First-principles data

methylated amorphous SiO2 (a model of SiOCH), with 2.8 Si-CH3 and 1.4 OH per nm², reaction O-H* + Si(OH)(OtBu)3 → O-Si(OH)(OtBu)2* + tBuOH (Si(OH)(OtBu)3 = tris(tert-butoxy)(hydroxy)silane), 1.45 nm² cell | r²SCAN+rVV10 (remark: one patch of a glass that a learned potential made; the slab may have a lower form) | Bader partial charge on the reacting H atom in the transition-state structure 0.65 e | Bader partial charge on the reacting Si atom in the transition-state structure 3.32 e
amorphous HfO2 with a surface OH concentration of 6.7 per nm², reaction O-H* + ZrCp(NMe2)3 → O-Zr(C5H5)(NMe2)2* + HNMe2 (first ligand exchange), 1.19 nm² cell | r²SCAN+rVV10 (remark: one patch of a glass that a learned potential made) | q_Bader of the reacting H atom at the TS 0.56 e | q_Bader of the reacting Zr atom at the TS 2.37 e | q_Bader of the reacting N atom at the TS -1.20 e
β-Si3N4(0001) with 6.0 OH and 6.0 NH per nm², reaction N-H* + Hf(NMe2)4 → N-Hf(NMe2)3* + HNMe2 (Hf(NMe2)4 = tetrakis(dimethylamido)hafnium) at a full inhibitor layer of (dimethylamino)trimethylsilane (bound by SiMe3(NMe2) + H* → SiC3H9* + C2H7N; 2.0 per nm²), less one molecule per cell,, 1.50 nm² cell | r²SCAN+rVV10 (remark: an unconfirmed saddle; other bonds change too; the slab has a lower form) | Bader partial charge on the reacting H atom in the transition-state structure 0.49 e | Bader partial charge on the reacting Hf atom in the transition-state structure 2.52 e
OH-terminated amorphous TiO2 (4.1 OH nm⁻²), reaction O-H* + MoO2Cl2 → O-MoO2Cl* + HCl at a full inhibitor layer of 3-hexyne (bound by hexyne + H* → C6H11*; 2.7 per nm²), 1.46 nm² cell | r²SCAN+rVV10 (remark: an unconfirmed saddle; one patch of a glass that a learned potential made) | Bader partial charge on the reacting H atom in the transition-state structure 0.46 e | Bader partial charge on the reacting Mo atom in the transition-state structure 2.60 e | Bader partial charge on the reacting Cl atom in the transition-state structure -0.51 e
OH-terminated amorphous Al2O3 (7.2 OH nm⁻²), reaction O-H* + Zr(NMe2)4 → O-Zr(NMe2)3* + HNMe2 (Zr(NMe2)4 = tetrakis(dimethylamido)zirconium), 1.11 nm² cell | r²SCAN+rVV10 (remark: crowded by its periodic images; one patch of a glass that a learned potential made; the slab has a lower form) | Bader partial charge on the reacting H atom in the transition-state structure 0.58 e | Bader partial charge on the reacting Zr atom in the transition-state structure 2.43 e | Bader partial charge on the reacting N atom in the transition-state structure -1.22 e